First-principles data

Calculations on cubic (zinc blende) Al$_{0.75}$Sc$_{0.25}$N with 2.08% cation substitution by Mg and 2.08% anion substitution by O (stress-free, one quasi-random Al35Sc12MgN47O cell) with r²SCAN (remark: not checked against measurements) yield an energy relative to the wurtzite-type (B4) structure of 102.0 meV per formula unit.

Calculations on Cu occupying an interfacial Si site in the coincidence-matched Si-terminated CoSi$_2$(111)/Ta-terminated WC-type TaN(0001) heterostructure (one solute atom per 0.86 nm², matched at 7:12 surface cells, rotated by 10.9°, TaN strained by -2.2% and -2.2%) with RPBE (remark: not checked against measurements; an idealized interface, with no sites tried inside the TaN) yield a ΔE$_{seg}$ for the lowest-energy segregation site, bulk CoSi$_2$ substitutional reference (negative = attractive) of -0.69 eV.

Calculations on the gas-phase reaction NbCl5 + H2O → NbCl4(OH) + HCl with r²SCAN-D4//PBE0-D3(BJ) (remark: not checked against measurements; the barrier from the reactants' complex may be much higher) yield an enthalpy of activation at 298 K (one step, relative to separated reactants) of 2.5 kJ/mol.

Calculations on a Ge atom (bonded to 4 Ge at 2.44 to 2.46 Å; 7.6 Å into the Ge from the interface) in a stack of GeO$_2$ on (111) germanium with HSE06 ΔSCF (remark: atoms' shifts narrowly missed their lab check; one small model of the interface) yield a Ge 2p core-level shift with respect to the mean binding energy in the germanium interior of -0.01 eV.

With ωB97X-D3(BJ), we obtain for gaseous Si(vinyl) (name: vinylsilicon) a Si–C interatomic distance (central atom to ligand) of 1.828 Å.

With transition-state theory on r²SCAN+rVV10, we obtain for the reaction Mo(MeCp)(CO)2(NO) → O* + C8H7MoNO2* (Mo(MeCp)(CO)2(NO) = dicarbonyl(methylcyclopentadienyl)(nitrosyl)molybdenum) at a full inhibitor layer of acetic acid (bound by AcOH → C2H3O2* + ½ H2; 7.4 per nm²) on bare (110) face of tungsten (1.48 nm² cell, gas at 10 Pa) (remark: not checked against measurements; from a constrained structure, not a true saddle; the final products' energy is unknown; the inhibitors move aside, over an unknown barrier; with estimated vibrations) a log10 of the net rate per site in s⁻¹ at 150 °C, ignoring competing reactions of -48.9, a log10 of the net rate per site in s⁻¹ at 250 °C, ignoring competing reactions of -40.6 and a log10 of the net rate per site in s⁻¹ at 350 °C, ignoring competing reactions of -34.9.

With r²SCAN, we obtain for an O atom (bonded to 1 In and 3 Ga; 2.78 Å from the defect) at an O vacancy (charge 0; the missing O was bonded to 1 In and 2 Ga; nearest metals In at 1.5 Å, Ga at 1.8 Å, Ga at 2.5 Å, Ga at 3.4 Å and Ga at 3.7 Å) in amorphous In-Ga oxide (In:Ga = 1:5) (remark: such values missed their lab check; a learned potential made the glass; the sign means little, as η is near 1) a ¹⁷O NMR quadrupolar coupling parameter C_Q of 3.03 MHz and an EFG asymmetry parameter η of 0.92.

With r²SCAN+rVV10, we obtain for the Si$_{0.5}$Ge$_{0.5}$(100)-(2×1) surface with one H on each dimer atom, after F has replaced 0.8 H per nm² (1.23 nm² cell) (remark: one random arrangement of the alloy) a pre-modification mean Bader charge of surface Si that becomes bonded to 1 added F of 0.76 e, a mean net atomic charge (Bader) after modification, surface Si with 1 added F neighbours of 0.90 e, a mean interatomic distance prior to modification along the retained back-bonds to Ge and Si neighbours, for surface Si later bound to 1 newly introduced F of 2.389 Å and an average bond length d$_{avg}$ of unbroken back bonds to Ge and Si (modified surface, surface Si bonded to 1 added F) of 2.390 Å.

Calculations on interstitial H in amorphous In-Ga-Zn oxide (In:Ga:Zn = 1:3:6) (154-atom sample no. 8) with HISS (remark: a learned potential made the glass; the activation energy is too high, to judge by measurements) yield an E$_m$ (long-range, from the deepest site), q = +1 of 1.38 eV.

With r²SCAN, we obtain for hydrogen interstitial (H_i) in a-InGaZnO$_4$ quenched at a rate of 3 K/ps (mean over O sites bonded to 1 In + 2 Ga + 1 Zn) (remark: a learned potential made the glass; not checked against measurements) an energy relative to the average O site, charge +1 of 0.06 eV.

With r²SCAN-D4//ωB97X-D3(BJ), we obtain for the gas-phase reaction TaF$_5$ + HCOOH → Ta(HCOO)F$_4$ + HF (remark: the same calculation in ωB97M-V missed its lab check on activation energies; the saddle lies below the separated products) an activation enthalpy at 298 K relative to the separated reactants on the singlet surface of -15.9 kJ/mol.

With B2GP-PLYP-D3(BJ)//ωB97X-D3(BJ), we obtain for the gas-phase ion-pair formation e⁻ + CuCp(C2H4) → CuCp⁻ + C2H4⁺ + e⁻ (remark: not checked against measurements; a structure keeps a stray imaginary mode) a 0 K thermochemical threshold energy of 11.38 eV.

With ωB97M-V//ωB97X-D3(BJ), we obtain for gaseous OsOF3 (name: trifluorooxoosmium) an energy change on structural relaxation of the cation after vertical ionization of -0.87 eV and a ΔE$_{relax}$ (anion, neutral geometry → anion geometry) of -0.41 eV.

With rev-vdW-DF2, we obtain for solid Ti(C5H5)(NMe2)2Cl (molecular crystal, space group P21/c, 4 formula units per primitive cell) (remark: this method missed its lab check on differences between like compounds; probably too high, as the crystal has no thermal expansion or disorder) a molar entropy of sublimation at T = 298 K and p = 1 bar of 210 J/(mol K).

With r²SCAN + a Boltzmann size-effect model, we obtain for Ti$_2$Rh (space group I4/mmm, tetragonal) (averaged over orientations, single crystal with fully diffuse surfaces) (remark: not checked against measurements; its bulk resistivity comes from a calculation that missed its lab check) a square-wire resistivity at 295 K and 5 nm linewidth of 41.8 micro-ohm cm, a square-wire resistivity at 295 K and 10 nm linewidth of 26.0 micro-ohm cm, a square-wire resistivity at 295 K and 20 nm linewidth of 18.0 micro-ohm cm and a square-wire resistivity at 295 K and 50 nm linewidth of 13.3 micro-ohm cm.

Calculations on the gas-phase dissociative electron attachment e⁻ + RuH(PF3)2 → Ru(PF3)2 + H⁻ with r²SCAN-D4//ωB97X-D3(BJ) (remark: not checked against measurements; a ground state's spin is unsure) yield a 0 K thermochemical threshold energy of 2.16 eV.